Simulation summary

Crystal, Space group, System, Method, Remark, Result
polar orthorhombic (Pca21) Hf₀.₅Zr₀.₅O₂ with Sc on 6.25% of the cation sites and compensating vacancies on 1.56% of the O sites, -, "film orientation (001), biaxial strain -2%, one Hf₁₅Zr₁₅Sc₂O₆₃ SQS, switching path: uniform, polar ↔ spacer layer swap", r2SCAN+rVV10, not checked against measurements, energy barrier for polarization reversal 57.1 meV per formula unit; E_reversed − E_initial (dopants fixed in place) 18.5 meV per formula unit; Ps = ΔP/2 along the c axis 55.6 μC cm⁻²
ZrAu3, Pmmn, with the a axis shorter than b, PBEsol + Boltzmann transport, the same calculation in r2SCAN missed its lab check, "electron mean free path λ along a at 295 K, from the ρλ product and the phonon-limited resistivity 6.12 nm; electron mean free path λ along b at 295 K, from the ρλ product and the phonon-limited resistivity 5.34 nm; electron mean free path λ along c at 295 K, from the ρλ product and the phonon-limited resistivity 5.11 nm; λe along a (current-weighted, T = 295 K) 6.58 nm; λe along b (current-weighted, T = 295 K) 6.13 nm; c-axis electron mean free path at 295 K (current-weighted average) 5.59 nm"
otherwise clean Si(001)-2×1, -, "reaction H* + H* → H2(g) (recombinative desorption) at neighbouring atoms of two dimers in one row (Si-H and Sn-H), 2.36 nm² cell", rev-vdW-DF2//r2SCAN+rVV10, "r2SCAN+rVV10 missed its lab check on barriers; a state with two lone dangling bonds may have a lower, spin-polarized form", "E_act 1.15 eV; Ea,rev (from adsorbed products) 0.33 eV"
2H-MoS2, P63/mmc, "interstitial F, with the pure elements as reservoirs", r2SCAN+rVV10 with HSE06 band edges, a lower state may be missing; not checked against measurements, formation energy for EF in the middle of the band gap -0.88 eV; thermodynamically stable charge state at EF = E_VBM + Eg/2 -1 e
one Cl2 molecule on free-standing graphene with a six-atom hole (one ring) whose 6 rim atoms are replaced by O, -, -, rev-vdW-DF2 on r2SCAN+rVV10 geometries, "r2SCAN+rVV10 missed its lab check on the few such cases measured; partly strain, at r2SCAN+rVV10's lattice constant", relative energy of the membrane-crossing TS (free gas + sheet = 0) 0.47 eV; energy barrier Eb for crossing the membrane from the physisorption well 0.73 eV; energy barrier from the in-pore well to the highest point of the permeation path 0.251 eV
pristine (100) facet of Cu, -, "ordered monolayer of the phosphonic acid C10H6F17O3P (R-PO(OH)2 → RPO3H* + ½ H2, R = 1H,1H,2H,2H-perfluorodecyl)", rev-vdW-DF2, this kind of calculation missed its lab check, SAM packing density with the lowest energy per adsorbate (2.25 vs 2.63 vs 3.16) 2.63 molecules/nm²
amorphous 5:1:6 indium-gallium-zinc oxide, -, "O atom (bonded to 4 Zn at 1.98 to 2.12 Å), defect-free quenched configuration #3", DFT (r2SCAN), such values missed their lab check; a learned potential made the glass, NQCC C_Q for ¹⁷O 3.70 MHz; electric-field-gradient (EFG) asymmetry η 0.23
scandium trialuminide (Al₃Sc), Pm3̄m, "vacancy-assisted Cr migration, substitutional on the Al site, paired with an Al vacancy, chemical potentials limited by the elemental phases or spontaneous vacancy formation, competing compounds neglected", PBEsol on r2SCAN geometries, the same calculation in r2SCAN missed its lab check; diffusion in real samples may be far faster, Al-rich activation energy for diffusion via equilibrium vacancies 2.90 eV; Sc-rich activation energy for diffusion via equilibrium vacancies 2.27 eV
gaseous FeI3⁻, -, "quintet, anion of: iron triiodide", ωB97X-D3(BJ), -, Hirshfeld charge on Fe 0.14 e; Hirshfeld charge on each I atom -0.38 e; Hirshfeld spin population on the Fe atom 3.59; Hirshfeld spin density on each iodine atom 0.14
amorphous In-Ga-Zn oxide (In:Ga:Zn = 2:1:1), -, "In atom (neighbours O at 2.06, 2.14, 2.19, 2.28, 2.30 and 2.42 Å; nearest metal Zn at 3.03 Å), defect-free, quenched sample 4", r2SCAN ΔSCF, not checked against measurements; a learned potential made the glass, In 3d core-level binding energy shift relative to the In average in the defect-free film 0.18 eV
gaseous SbF4⁻, -, "singlet, anion of: antimony tetrafluoride", ωB97X-D3(BJ), -, Hirshfeld charge on Sb 0.42 e; minimum Hirshfeld charge on a single F atom -0.40 e; maximum Hirshfeld atomic charge q_max(F) -0.31 e
Zn_Ru at the Σ5 (310)[001] STGB of CsCl-type RuAl, -, one solute per 0.84 nm² of boundary area, DFT (PBEsol), not checked against measurements, "ΔW_sep per solute atom (Rice-Wang), solute at the most stable site of either fracture surface, negative for embrittlement -1.14 eV"